DFT results

Within DFT (r2SCAN), Cr3VW4 in P4/mmm, no. 123 is found to have a ħω_p of 5.23 eV, a Fermi-surface rms average of v_F of 5.12 ×10⁵ m/s, a ρ_0λ product of 10.3 ×10⁻¹⁶ Ω m², a smallest intraband plasma frequency of 4.85 eV, a maximum plasma frequency of 5.41 eV and an electrical resistivity times electron mean free path (ρ·λ) for transport along the best axis of 9.82 ×10⁻¹⁶ Ω m².
Sc3Sn2 in P4/mbm was studied in DFT (r2SCAN), where its ħω_p equals 2.81 eV, its Fermi-surface rms average of v_F equals 2.74 ×10⁵ m/s, its ρ_0λ product equals 18.2 ×10⁻¹⁶ Ω m², its smallest intraband plasma frequency equals 1.87 eV, its maximum plasma frequency equals 3.18 eV and its electrical resistivity times electron mean free path (ρ·λ) for transport along the best axis equals 14.6 ×10⁻¹⁶ Ω m².
CuSiSr in P-6m2, no. 187 was studied in DFT (r2SCAN), where its ħω_p equals 4.90 eV, its Fermi-surface rms average of v_F equals 6.42 ×10⁵ m/s, its ρ_0λ product equals 14.7 ×10⁻¹⁶ Ω m², its smallest intraband plasma frequency equals 1.69 eV, its maximum plasma frequency equals 5.89 eV and its electrical resistivity times electron mean free path (ρ·λ) for transport along the best axis equals 10.7 ×10⁻¹⁶ Ω m².
CeMnSi2 in Cmcm, no. 63 was studied in DFT (r2SCAN), where its ħω_p equals 1.67 eV, its Fermi-surface rms average of v_F equals 1.67 ×10⁵ m/s, its ρ_0λ product equals 32.7 ×10⁻¹⁶ Ω m², its smallest intraband plasma frequency equals 1.38 eV, its maximum plasma frequency equals 1.87 eV and its electrical resistivity times electron mean free path (ρ·λ) for transport along the best axis equals 27.2 ×10⁻¹⁶ Ω m².
Within r²SCAN+rVV10, As3SbTe4Y8 in R-3m, no. 166 is found to have a ħω_p of 3.49 eV, a Fermi-surface rms average of v_F of 5.97 ×10⁵ m/s, a ρ_0λ product of 25.4 ×10⁻¹⁶ Ω m², a smallest intraband plasma frequency of 2.82 eV, a maximum plasma frequency of 3.78 eV and an electrical resistivity times electron mean free path (ρ·λ) for transport along the best axis of 21.8 ×10⁻¹⁶ Ω m².
Within DFT (r2SCAN), H2Li2Pd in I4/mmm, no. 139 is found to have a ħω_p of 3.28 eV, a Fermi-surface rms average of v_F of 7.89 ×10⁵ m/s, a ρ_0λ product of 37.4 ×10⁻¹⁶ Ω m², a smallest intraband plasma frequency of 0.92 eV, a maximum plasma frequency of 3.97 eV and an electrical resistivity times electron mean free path (ρ·λ) for transport along the best axis of 25.6 ×10⁻¹⁶ Ω m².
Within r²SCAN+rVV10, rock salt europium sulfide is found to have a ħω_p of 1.19 eV, a Fermi-surface rms average of v_F of 1.97 ×10⁵ m/s, a ρ_0λ product of 78.0 ×10⁻¹⁶ Ω m² and a transport spin polarisation of 45 %.
Ga3Sr4Zn in Imm2, no. 44 was studied in DFT (r2SCAN), where its ħω_p equals 2.67 eV, its Fermi-surface rms average of v_F equals 3.06 ×10⁵ m/s, its ρ_0λ product equals 22.3 ×10⁻¹⁶ Ω m², its smallest intraband plasma frequency equals 1.96 eV, its maximum plasma frequency equals 2.98 eV and its electrical resistivity times electron mean free path (ρ·λ) for transport along the best axis equals 18.0 ×10⁻¹⁶ Ω m².
Within DFT (r2SCAN), SnVY in P4/nmm, no. 129 is found to have a ħω_p of 2.24 eV, a Fermi-surface rms average of v_F of 2.16 ×10⁵ m/s, a ρ_0λ product of 22.6 ×10⁻¹⁶ Ω m², a smallest intraband plasma frequency of 2.18 eV, a maximum plasma frequency of 2.35 eV and an electrical resistivity times electron mean free path (ρ·λ) for transport along the best axis of 22.0 ×10⁻¹⁶ Ω m².
Bi2Pt3Te2 in C2/m, no. 12 was studied in DFT (r2SCAN), where its ħω_p equals 4.40 eV, its Fermi-surface rms average of v_F equals 5.94 ×10⁵ m/s, its ρ_0λ product equals 16.2 ×10⁻¹⁶ Ω m², its smallest intraband plasma frequency equals 3.48 eV, its maximum plasma frequency equals 5.22 eV and its electrical resistivity times electron mean free path (ρ·λ) for transport along the best axis equals 12.2 ×10⁻¹⁶ Ω m².
Within DFT (r2SCAN), Sc4Ni2InSi4 in C2/m is found to have a ħω_p of 2.01 eV, a Fermi-surface rms average of v_F of 2.81 ×10⁵ m/s, a ρ_0λ product of 37.2 ×10⁻¹⁶ Ω m², a smallest intraband plasma frequency of 1.52 eV, a maximum plasma frequency of 2.53 eV and an electrical resistivity times electron mean free path (ρ·λ) for transport along the best axis of 25.3 ×10⁻¹⁶ Ω m².
ScAu3Al in C2/m was studied in DFT (r2SCAN), where its ħω_p equals 4.44 eV, its Fermi-surface rms average of v_F equals 7.57 ×10⁵ m/s, its ρ_0λ product equals 20.1 ×10⁻¹⁶ Ω m², its smallest intraband plasma frequency equals 2.77 eV, its maximum plasma frequency equals 5.69 eV and its electrical resistivity times electron mean free path (ρ·λ) for transport along the best axis equals 13.7 ×10⁻¹⁶ Ω m².
Within DFT (r2SCAN), Ta5Ga2Si in I4/mcm is found to have a ħω_p of 3.24 eV, a Fermi-surface rms average of v_F of 4.10 ×10⁵ m/s, a ρ_0λ product of 20.5 ×10⁻¹⁶ Ω m², a smallest intraband plasma frequency of 3.21 eV, a maximum plasma frequency of 3.29 eV and an electrical resistivity times electron mean free path (ρ·λ) for transport along the best axis of 19.8 ×10⁻¹⁶ Ω m².
Mg4Pd2Y in P4_2/mnm, no. 136 was studied in DFT (r2SCAN), where its ħω_p equals 4.37 eV, its Fermi-surface rms average of v_F equals 5.43 ×10⁵ m/s, its ρ_0λ product equals 15.1 ×10⁻¹⁶ Ω m², its smallest intraband plasma frequency equals 4.24 eV, its maximum plasma frequency equals 4.64 eV and its electrical resistivity times electron mean free path (ρ·λ) for transport along the best axis equals 15.1 ×10⁻¹⁶ Ω m².
GaZn4Zr5 in P4/mmm, no. 123 was studied in DFT (r2SCAN), where its ħω_p equals 2.89 eV, its Fermi-surface rms average of v_F equals 3.47 ×10⁵ m/s, its ρ_0λ product equals 21.9 ×10⁻¹⁶ Ω m², its smallest intraband plasma frequency equals 2.23 eV, its maximum plasma frequency equals 3.16 eV and its electrical resistivity times electron mean free path (ρ·λ) for transport along the best axis equals 18.6 ×10⁻¹⁶ Ω m².
Hg3OsSc4 in P4/mmm, no. 123 was studied in DFT (r2SCAN), where its ħω_p equals 4.46 eV, its Fermi-surface rms average of v_F equals 4.85 ×10⁵ m/s, its ρ_0λ product equals 13.1 ×10⁻¹⁶ Ω m², its smallest intraband plasma frequency equals 4.42 eV, its maximum plasma frequency equals 4.53 eV and its electrical resistivity times electron mean free path (ρ·λ) for transport along the best axis equals 11.4 ×10⁻¹⁶ Ω m².
Within DFT (r2SCAN), YMo3B7 in Pnma is found to have a ħω_p of 2.84 eV, a Fermi-surface rms average of v_F of 3.65 ×10⁵ m/s, a ρ_0λ product of 23.6 ×10⁻¹⁶ Ω m², a smallest intraband plasma frequency of 2.29 eV, a maximum plasma frequency of 3.35 eV and an electrical resistivity times electron mean free path (ρ·λ) for transport along the best axis of 16.7 ×10⁻¹⁶ Ω m².
Within DFT (r2SCAN), Ag6Al5 in P-1, no. 2 is found to have a ħω_p of 5.98 eV, a Fermi-surface rms average of v_F of 9.26 ×10⁵ m/s, a ρ_0λ product of 13.7 ×10⁻¹⁶ Ω m², a smallest intraband plasma frequency of 5.16 eV, a maximum plasma frequency of 7.10 eV and an electrical resistivity times electron mean free path (ρ·λ) for transport along the best axis of 10.1 ×10⁻¹⁶ Ω m².
Within DFT (r2SCAN), Sr3AgSn2 in Pnma is found to have a ħω_p of 1.96 eV, a Fermi-surface rms average of v_F of 2.49 ×10⁵ m/s, a ρ_0λ product of 37.9 ×10⁻¹⁶ Ω m², a smallest intraband plasma frequency of 1.00 eV, a maximum plasma frequency of 3.03 eV and an electrical resistivity times electron mean free path (ρ·λ) for transport along the best axis of 18.6 ×10⁻¹⁶ Ω m².
AlMg3Ni4 in P4/mmm, no. 123 was studied in DFT (r2SCAN), where its ħω_p equals 5.08 eV, its Fermi-surface rms average of v_F equals 5.78 ×10⁵ m/s, its ρ_0λ product equals 12.1 ×10⁻¹⁶ Ω m², its smallest intraband plasma frequency equals 4.93 eV, its maximum plasma frequency equals 5.39 eV and its electrical resistivity times electron mean free path (ρ·λ) for transport along the best axis equals 11.8 ×10⁻¹⁶ Ω m².
Within DFT (r2SCAN), CoZn in P4/mmm is found to have a ħω_p of 3.77 eV, a Fermi-surface rms average of v_F of 3.29 ×10⁵ m/s, a ρ_0λ product of 13.5 ×10⁻¹⁶ Ω m², a smallest intraband plasma frequency of 3.36 eV, a maximum plasma frequency of 3.95 eV and an electrical resistivity times electron mean free path (ρ·λ) for transport along the best axis of 11.4 ×10⁻¹⁶ Ω m².
CuGeTe4 in C2/m was studied in r²SCAN+rVV10, where its ħω_p equals 6.63 eV, its Fermi-surface rms average of v_F equals 8.69 ×10⁵ m/s, its ρ_0λ product equals 10.2 ×10⁻¹⁶ Ω m², its smallest intraband plasma frequency equals 5.88 eV, its maximum plasma frequency equals 7.29 eV and its electrical resistivity times electron mean free path (ρ·λ) for transport along the best axis equals 8.63 ×10⁻¹⁶ Ω m².
Cs3I8Mn2 in R-3m, no. 166 was studied in r²SCAN+U+rVV10, where its ħω_p equals 1.11 eV, its Fermi-surface rms average of v_F equals 1.88 ×10⁵ m/s, its ρ_0λ product equals 84.8 ×10⁻¹⁶ Ω m², its smallest intraband plasma frequency equals 0.17 eV, its maximum plasma frequency equals 1.36 eV and its electrical resistivity times electron mean free path (ρ·λ) for transport along the best axis equals 57.3 ×10⁻¹⁶ Ω m².
Within DFT (r2SCAN), C2NbSn2Zr3 in P3m1, no. 156 is found to have a ħω_p of 4.34 eV, a Fermi-surface rms average of v_F of 5.12 ×10⁵ m/s, a ρ_0λ product of 15.9 ×10⁻¹⁶ Ω m², a smallest intraband plasma frequency of 3.08 eV, a maximum plasma frequency of 4.84 eV and an electrical resistivity times electron mean free path (ρ·λ) for transport along the best axis of 12.9 ×10⁻¹⁶ Ω m².